crystal & space group & case & method & remark & result \\
\hline
the aqueous reaction S(O)2(OH)(OOH) + SiH2(GeH3)2 → H2SO4 + SiH(OH)(GeH3)2 & - & undissociated molecules at 1 mol/L in pure water, no explicit solvent & ωB97M-V/C-PCM//B3LYP-D4 & checked against only a few measurements & ΔG$_{rxn}$ at 25 °C -420.4 kJ mol⁻¹ \\
RhH(CO)4 adsorbed on Rh(111) precovered with 6.0 CO per nm² & - & 1.01 nm² cell & rev-vdW-DF2 & a ligand is bound by another atom than usual; an adsorbed state may be short-lived; it may split as it lands & minimum Rh-Rh bond length between adsorbate and surface 2.92 Å; d$_{min}$(C–Rh), adsorbate C to surface Rh 2.01 Å; d$_{min}$(H–Rh), adsorbate H to surface Rh 1.71 Å; d$_{max}$(Rh-C) within the adsorbate 2.05 Å; d$_{max}$(C-O) within the adsorbate 1.21 Å; d_Rh–O of the adsorbed species 2.37 Å \\
zincite (zinc monoxide) & - & vacancy–copper defect pair (Va$_{O}$–Cu$_{Zn}$), charge 0, spin 1/2, about Cs symmetry, nucleus: Zn with 3 O at 2.00 to 2.01 Å, 2.99 Å from the atom with the most spin & PBEsol on HSE06 geometries & this charge is never the stable one; not a gapped ground state in this method; the isotropic part lacks core polarization & ⁶⁷Zn isotropic hyperfine interaction A$_{iso}$ 30.0 MHz; ⁶⁷Zn anisotropic hyperfine constant b (A∥ = a + 2b) 2.15 MHz \\
tantalum diboride & P6/mmm, hexagonal & Cl$_{i}$ diffusion, along the fastest axis, almost isotropic, HCl and H$_2$ partial pressures of 1 bar each, dilute-solution approximation, compound formation neglected & r²SCAN+rVV10 + harmonic transition-state theory on rescaled r²SCAN geometries and vibrations & not checked against measurements; the real crystal is probably full of vacancies, unlike this ideal one; the small cell strains the interstitial, raising its energy; the small cell strains the saddle, raising its energy & log10 P (permeability in atoms/m/s, T = 100 °C) -158.2; log10 P (permeability in atoms/m/s, T = 400 °C) -80.3; log10 P (permeability in atoms/m/s, T = 800 °C) -44.1 \\
monoclinic hafnium(IV) oxide & P2$_1$/c, monoclinic & rhodium replacing hafnium, charge +2, spin 3/2, about C1 symmetry, nucleus: Hf with 7 O at 2.02 to 2.27 Å, 3.88 Å from the atom with the most spin & hybrid DFT (HSE06) & hardly checked against measurements for such a metal; a lower, rearranged state exists; the isotropic part lacks core polarization & ¹⁷⁷Hf principal hyperfine coupling constant (smallest in magnitude) -5.52 MHz; ¹⁷⁷Hf principal hyperfine coupling constant (middle by magnitude) -5.56 MHz; ¹⁷⁷Hf HFC principal value A$_{ii}$ (greatest in magnitude) -6.12 MHz \\
fluorinated bixbyite Y$_2$O$_3$(111) with 3.1 F/nm² & - & ligand transfer F* + Si(CH3)4 → CH3* + SiF(CH3)3, which hands CH3 to a top Y atom (originally bonded to 3 O and 3 F), surface unit cell of 1.94 nm² & ωB97M-V//r²SCAN+rVV10 & not checked against measurements; the reagent may bind far more strongly at the surface's O & adsorption energy of the unreacted molecule (negative = exothermic) -0.50 eV \\
H-terminated InN(0001)-(2×2) with N adatoms & - & reaction CH3(g) + H* → CH4(g) (abstraction by a radical) at a surface N adatom, surface cell area 1.30 nm² & r²SCAN+rVV10 & this method missed its lab check on barriers; a higher saddle may lie on the way; the barrier may be largely the molecule's release from another site & ΔE‡ measured from the infinitely separated reactants 0.30 eV; E$_a$,rev (from adsorbed products) 0.30 eV \\
amorphous oxide of In and Zn in the atomic ratio 1:3 & - & O atom (bonded to 2 In and 1 Zn; 2.64 Å from the defect) at an O vacancy holding two H (charge 0; as two H on metals; the missing O was bonded to 3 In and 1 Zn; nearest metals In at 1.7 Å, Zn at 2.3 Å, In at 2.4 Å, In at 2.7 Å and In at 3.6 Å) & DFT (r2SCAN) & such values missed their lab check; a learned potential made the glass & ¹⁷O QCC (C_Q) -2.95 MHz; electric-field-gradient (EFG) asymmetry η 0.82 \\
trinickel silicide & Pm-3m, cubic & Mn$_{i}$ diffusion & DFT (r2SCAN) & - & Bader charge on Mn at the saddle point 0.23 e; Mn magnetic moment at the saddle point 2.63 Bohr magnetons; relaxation volume at the saddle point 22.4 Å³; nearest manganese-nickel distance at the transition state 2.11 Å; nearest manganese-silicon distance at the transition state 2.24 Å \\
Cl-covered Si(111) at 3.9 Cl atoms/nm², starting from the clean (2×2) reconstruction with adatoms and rest atoms & - & removal of one surface atom as SiCl4(g), surface unit cell of 1.53 nm² & RPBE//r²SCAN+rVV10 & not checked against measurements; an upper bound & energy cost of removal at the easiest site found, with any ligands abstracted from the surface 4.18 eV \\
Ti(0001) clean surface & - & reaction CoCp(CO)2 → Co(C5H5)(CO)* + CO* (dissociative adsorption), surface cell area 1.19 nm² & r²SCAN+rVV10 & not checked against measurements; may bind too weakly, as it quenches the slab's magnetism in r2SCAN+rVV10; r2SCAN+rVV10's magnetism here may be an artefact & precursor-state adsorption energy before reaction (negative = bound) -7.35 eV \\
zinc-blende ZnS & F-43m & interstitial Cu, in the growth that favours it most, with chemical potentials relative to the elements of 0 eV for Cu & r²SCAN with HSE06 band edges & a lower state may be missing; not checked against measurements & defect formation energy at the valence band maximum (q = +1) -0.17 eV; defect formation energy at the valence band maximum (q = -1) 6.47 eV; defect formation energy with E$_F$ halfway between the VBM and CBM 1.52 eV \\
LiF(100) surface & - & ligand transfer F* + BCl3 → Cl* + BFCl2, which hands Cl to a top Li atom (originally bonded to 5 F), surface unit cell of 1.18 nm² & transition-state theory on ωB97M-V//r²SCAN+rVV10 & r2SCAN+rVV10 missed its lab check on barriers; a lower path may exist; the saddle may be that of another motion & log10 of the rate in s⁻¹ at which a free site reacts over the barrier with the gas at 1 Torr, 150 °C 3.6; log10 of the rate in s⁻¹ at which a free site reacts over the barrier with the gas at 1 Torr, 250 °C 3.1; log10 of the rate in s⁻¹ at which a free site reacts over the barrier with the gas at 1 Torr, 350 °C 2.9; base-10 logarithm of the forward rate constant in s⁻¹ at 150 °C, with the adsorbed state as the initial state 6.0; base-10 logarithm of the forward rate constant in s⁻¹ at 250 °C, with the adsorbed state as the initial state 7.3; base-10 logarithm of the forward rate constant in s⁻¹ at 350 °C, with the adsorbed state as the initial state 8.1 \\
amorphous form of In$_2$O$_3$ & - & In atom (bonded to 4 O at 2.00 to 2.12 Å), non-defective cell, melt-quench realization 7 & r²SCAN with semicore states & such values missed their lab check, which had only other elements; a learned potential made the glass & ¹¹⁵In nuclear quadrupole coupling constant (C_Q) -220 MHz \\
clean AlN(10-10) slab & - & F atom (bonded to Al of the surface; the higher in binding energy of 2 such) of reacted MoF6 (split into F4Mo (on Al and N) and 2 × F (on Al)), surface concentration Γ = 1.08 nm⁻² & HSE06 ΔSCF on r²SCAN+rVV10 geometries & not checked against measurements; other products may be lower & F 1s core-level shift (CLS) from the line of F bound to Mo in gas-phase MoF$_6$ -4.11 eV \\
amorphous In-Ga-Zn oxide (In:Ga:Zn = 1:1:4) & - & Ga atom (bonded to 4 O; 2.54 Å from the defect) at interstitial H (charge -1; as a hydroxyl; nearest metals Ga at 2.5 Å, Zn at 2.6 Å, Zn at 2.6 Å, Zn at 2.9 Å and Ga at 2.9 Å) & HSE06 on r²SCAN geometries & such values missed their lab check; a learned potential made the glass; it may ionize in a larger cell; metals trap two of the electrons, and in HSE06 such forms are almost never as stable as charge +1 & C_Q (e²qQ/h) of ⁷¹Ga 16.0 MHz \\
reaction Zr(CH3O)(MeCp)* → Zr(MeCp)* + CH3O* on Si-terminated ZrSi2(021) (axes c < a < b) & - & - & harmonic transition-state theory on r²SCAN+rVV10//rev-vdW-DF2 & the same calculation in rev-vdW-DF2 missed its lab check on barriers & log₁₀ of the forward rate constant k$_f$ (s⁻¹) at 200 °C 5.8; log₁₀ of the forward rate constant k$_f$ (s⁻¹) at 300 °C 7.1; log₁₀ of the forward rate constant k$_f$ (s⁻¹) at 400 °C 8.0; log10 of the reverse rate coefficient in s⁻¹ per surface site at 300 °C, for unit coverages of the reacting species 3.2 \\
the reaction H2* → 2 H* on Si-terminated PtSi(011) (axes b < a < c) precovered with 5.1 CH3 per nm² & - & 1.58 nm² cell & optB88-vdW//rev-vdW-DF2 & not checked against measurements & ΔE of reaction with adsorbates at infinite separation 0.23 eV \\
silicon-rich hydrogenated amorphous silicon nitride (SiN:H) with 13% H (modelled as Si52N56H16) & - & reaction Si-N + HBr → Si-Br + H-N of one molecule with one Si-N bond, lowest found in a search over such bonds & rev-vdW-DF2 on r²SCAN+rVV10 geometries & the same calculation in r2SCAN+rVV10 missed its lab check on reaction energies; the glass is a bond-switching model; the attacked bond doesn't fully break & reaction energy ΔE referenced to the isolated molecule and the bare glass, negative if favorable -0.68 eV \\
reaction Ni(CH2CHCH2)(Cp)* → Ni(Cp)* + CH2CHCH2* on Al/Ni-terminated NiAl(110) precovered with 5.3 CH3 per nm² & - & 0.94 nm² surface supercell & harmonic transition-state theory on optB88-vdW//rev-vdW-DF2 & the same calculation in rev-vdW-DF2 missed its lab check on clean surfaces' barriers; DFT didn't follow the whole path; may be too fast, as any rise to the separated fragments isn't counted & log₁₀ of the forward rate constant k$_f$ (s⁻¹) at 200 °C 1.4; log₁₀ of the forward rate constant k$_f$ (s⁻¹) at 300 °C 3.4; log₁₀ of the forward rate constant k$_f$ (s⁻¹) at 400 °C 4.8; base-10 logarithm of the reaction probability per incident gas molecule at 300 °C, if not blocked by the layer -6.5 \\
amorphous Ta$_2$O$_5$ network & - & reaction Ta-O + HBr → Ta-Br + H-O of one molecule with one Ta-O bond, minimum encountered when sampling such bonds & r²SCAN+rVV10 & this method missed its lab check on reaction energies; a learned potential made the glass; the search is unsure in glasses with a metal; the attacked bond doesn't fully break & reaction energy ΔE referenced to the isolated molecule and the bare glass, negative if favorable -0.42 eV \\
hexagonal La2O3 & P-3m1 & Sr on La's site next to Y on La's site, charge 0, spin 1/2, about C1 symmetry, nucleus: La with 7 O at 2.36 to 2.73 Å, 2.66 Å from the atom with the most spin & DD-PBE0 on HSE06 geometries & a lower, rearranged state exists & Voronoi spin population of the atom -0.007 electrons \\
reaction AlH2(EtCp)* → AlH2* + (EtCp)* on Al/Ru-terminated RuAl(110) & - & - & harmonic transition-state theory on rev-vdW-DF2 & this method missed its lab check on barriers; an adsorbate's ring lies on the surface, and has nearly left its metal; close to its periodic image, so may depend on the cell's size; the barrier may be too low, as DFT didn't follow the whole path & log₁₀ of the forward rate constant k$_f$ (s⁻¹) at 200 °C -0.1; log₁₀ of the forward rate constant k$_f$ (s⁻¹) at 300 °C 2.3; log₁₀ of the forward rate constant k$_f$ (s⁻¹) at 400 °C 3.9 \\
amorphous oxide of Ga and Zn in the atomic ratio 5:1 & - & O atom (bonded to 3 Ga; 3.56 Å from the defect) at an O vacancy (charge 0; the missing O was bonded to 3 Ga; nearest metals Ga at 1.3 Å, Ga at 1.4 Å, Ga at 3.0 Å, Ga at 3.2 Å and Ga at 3.5 Å) & LAK on r²SCAN geometries & such values missed their lab check; a learned potential made the glass; includes a lasting rearrangement of the glass & ¹⁷O QCC (C_Q) 4.62 MHz \\
reaction Ru(cyclo[C(CHCH3)CHCHCHCH])(dmpd)* → Ru(dmpd)* + cyclo[C(CHCH3)CHCHCHCH]* on Ru(0001) & - & dmpd: 2,4-dimethylpentadienyl & harmonic transition-state theory on RPBE//rev-vdW-DF2 & an adsorbate's ring lies on the surface, and has nearly left its metal & log₁₀ of the forward rate constant k$_f$ (s⁻¹) at 200 °C 8.1; log₁₀ of the forward rate constant k$_f$ (s⁻¹) at 300 °C 9.0; log₁₀ of the forward rate constant k$_f$ (s⁻¹) at 400 °C 9.7 \\
substrate-free Hf$_{0.5}$Zr$_{0.5}$O$_2$ film 6 cation layers thick, cut parallel to the (101) plane of the tetragonal P42/nmc crystal & - & indexed with a 3.6 × 3.6 × 5.2 Å unit cell, Hf and Zr alternating plane by plane, unpassivated faces, 2 La at Hf sites plus 1 vacant O site per 45 Å² cell, dopants in the next-to-outermost cation layer & r²SCAN+rVV10 & not checked against measurements; the doped film is only metastable & average bond-vector change from doping in cation layer 1, counting from the doped side 0.53 Å; average bond-vector change from doping in cation layer 2, counting from the doped side 0.42 Å; average bond-vector change from doping in cation layer 3, counting from the doped side 0.17 Å; average bond-vector change from doping in cation layer 4, counting from the doped side 0.08 Å; average bond-vector change from doping in cation layer 5, counting from the doped side 0.04 Å; average bond-vector change from doping in cation layer 6, counting from the doped side 0.03 Å \\
single Ir interstitial in amorphous SiOₓ, x = 1.5 & - & q = +1 e, averaged over the simulation cells & DD-PBE0 on r²SCAN geometries & not checked against measurements; the glass is a bond-switching model; an electronic state is unsure; a lower path may be missing & barrier for 10 Å migration out of its deepest site 4.90 eV \\
4H-carborundum & - & vacancy–sulfur defect pair (Va$_{C}$–S$_{C}$), 4H, q = +1, Cs symmetry & DFT (r2SCAN) & - & ⟨d(S–Si)⟩ over 3 Si neighbors of the defect S 2.157 Å; total magnetic moment (spin contribution) 1 Bohr magnetons \\
Co interstitial in a-Y$_2$Si$_2$O$_7$ & - & q = +3, average of the lowest-energy sites of the cells & DFT (r2SCAN) & this method missed its lab check; a learned potential made the glass & d$_{NN}$ of Co 1.85 Å \\
gas-phase dissociative ionization e⁻ + GeCl2(NMe3) → GeCl(NMe3) + Cl⁺ + 2 e⁻ & - & - & CCSD(T)//ωB97X-D3(BJ) & not checked against measurements & thermodynamic threshold (T = 0 K) 17.05 eV \\
Ce-doped MgZnO$_2$ (Pmc2₁) with 3.12% of the Mg sites replaced by Ce (6.6×10²⁰ cm⁻³) & - & ordered alloy, neutral dopants in a periodic supercell, undoped r2SCAN lattice parameters, without SOC & DFT (r2SCAN) & not checked against measurements & Ce share of the CB edge 2.3 %; E$_c$(minority spin) − E$_c$(majority spin) 0.010 eV \\
silicon adatom on the silicon-terminated (101) face of WSi$_2$ (C11b) & - & lowest-energy termination, no surface reconstruction & r²SCAN + transition-state theory with r²SCAN vibrations & this method missed its lab check on pure metals' adatoms; this ideal face wouldn't be stable in equilibrium & base-10 logarithm of the defect diffusion coefficient (cm²/s) parallel to [010] at 300 °C -6.8 \\